Within r2SCAN, P incorporated on the O sublattice in bixbyite In2O3 is found to have a Bader charge of the P atom (defect charge +5) of 2.41 e, a Bader charge of the P atom (defect charge +3) of 1.31 e and a Bader charge of the P atom (defect charge +1) of -0.02 e.
Within r2SCAN+rVV10, P on Mo's site in 2H-MoS2 (P63/mmc) is found to have a Bader charge of the P atom (defect charge 0) of 0.74 e and a Bader charge of the P atom (defect charge -1) of 0.73 e.
Within r2SCAN, P on Hf's site in HfSiO4 (I41/amd) is found to have a Bader charge of the P atom (defect charge +1) of 3.74 e, a Bader charge of the P atom (defect charge -1) of 2.26 e, a Bader charge of the P atom (defect charge -2) of 1.43 e and a Bader charge of the P atom (defect charge -3) of 0.85 e.
Within r2SCAN, P incorporated on the Si sublattice in 3C-SiC (F-43m) is found to have a Bader charge of the P atom (defect charge +1) of 2.54 e.
Within r2SCAN, a P interstitial defect in YAG (Y3Al5O12) (Ia-3d) is found to have a Bader charge of the P atom (defect charge +5) of 3.88 e, a Bader charge of the P atom (defect charge +3) of 2.33 e, a Bader charge of the P atom (defect charge +1) of 0.76 e and a Bader charge of the P atom (defect charge -1) of -0.74 e.
A neutral P atom on C's site in H-covered diamond(001)-2×1 (1.01 nm² cell) was studied in r2SCAN+rVV10 (remark: a carrier lies partly on the slab's underside), where its Bader charge of the P atom (in the second atomic layer) equals 2.18 e.
Interstitial P in ZrO2 (Pca21) was studied in r2SCAN (remark: this charge state isn't settled), where its Bader charge of the P atom (defect charge +5) equals 3.79 e, its Bader charge of the P atom (defect charge +3) equals 2.47 e and its Bader charge of the P atom (defect charge +1) equals 1.16 e.
Within r2SCAN+rVV10, P on N's site in h-BN (P63/mmc) is found to have a Bader charge of the P atom (defect charge 0) of -0.91 e, a Bader charge of the P atom (defect charge -1) of -0.89 e and a Bader charge of the P atom (defect charge -2) of -0.97 e.
Within r2SCAN, P on O's site in α-Ga2O3 (R-3c) is found to have a Bader charge of the P atom (defect charge +7) of 3.90 e, a Bader charge of the P atom (defect charge +5) of 2.20 e, a Bader charge of the P atom (defect charge +4) of 1.63 e, a Bader charge of the P atom (defect charge +3) of 1.19 e, a Bader charge of the P atom (defect charge +1) of 0.06 e and a Bader charge of the P atom (defect charge -1) of -0.96 e.
P incorporated on the Li sublattice in LiNbO3-type LiTaO3 was studied in r2SCAN, where its Bader charge of the P atom (defect charge +4) equals 3.72 e and its Bader charge of the P atom (defect charge +2) equals 2.53 e.
P on Y's site in YAl3N4 (Cm) (an ordered alloy) was studied in r2SCAN, where its Bader charge of the P atom (defect charge +2) equals 3.45 e and its Bader charge of the P atom (defect charge 0) equals 1.95 e.
Within r2SCAN+rVV10, P incorporated on the Se sublattice in monoclinic As2Se3 (C2/m) (Wyckoff position 4i, 3-fold coordinated by As, average bond length 2.64 Å) is found to have a Bader charge of the P atom (defect charge +1) of -0.07 e and a Bader charge of the P atom (defect charge -1) of -0.34 e.
P on S's site in 1T-HfS2 (P-3m1) was studied in r2SCAN+rVV10 (remark: this charge state isn't settled), where its Bader charge of the P atom (defect charge +3) equals 0.17 e, its Bader charge of the P atom (defect charge 0) equals -1.01 e and its Bader charge of the P atom (defect charge -1) equals -1.28 e.
Within r2SCAN+rVV10, P on In's site in zinc-blende InSb (F-43m) is found to have a Bader charge of the P atom (defect charge +2) of -0.49 e and a Bader charge of the P atom (defect charge +1) of -0.41 e.
P incorporated on the Sr sublattice in cubic SrTiO3 (Pm-3m) was studied in r2SCAN, where its Bader charge of the P atom (defect charge +3) equals 3.86 e and its Bader charge of the P atom (defect charge +1) equals 2.30 e.
Within r2SCAN+rVV10, P incorporated on the Te sublattice in ZnTe is found to have a Bader charge of the P atom (defect charge -1) of -0.89 e.
Within r2SCAN, a P interstitial defect in monoclinic ordered Sc0.125Al0.875N (Cm) (chemically ordered alloy) (remark: this charge state isn't settled) is found to have a Bader charge of the P atom (defect charge +3) of 1.98 e, a Bader charge of the P atom (defect charge 0) of -0.25 e and a Bader charge of the P atom (defect charge -1) of -0.81 e.
P on As's site in CuAu-ordered GaAlAs2 (P-4m2) (an ordered alloy) was studied in r2SCAN, where its Bader charge of the P atom (defect charge 0) equals -1.57 e.
Within r2SCAN, P incorporated on the S sublattice in hawleyite (CdS) is found to have a Bader charge of the P atom (defect charge +2) of -0.07 e, a Bader charge of the P atom (defect charge +1) of -0.36 e and a Bader charge of the P atom (defect charge -1) of -0.87 e.
Within r2SCAN+rVV10, P incorporated on the W sublattice in 2H-WSe2 (P63/mmc) (remark: this charge state isn't settled) is found to have a Bader charge of the P atom (defect charge -2) of 0.18 e.
Within r2SCAN+rVV10, P incorporated on the Sb sublattice in AlSb is found to have a Bader charge of the P atom (defect charge 0) of -2.14 e.
P incorporated on the O sublattice in A-type La2O3 (2d site, 4 La + 3 O neighbours, mean distance 2.60 Å) was studied in r2SCAN, where its Bader charge of the P atom (defect charge +5) equals 2.34 e and its Bader charge of the P atom (defect charge -1) equals -1.53 e.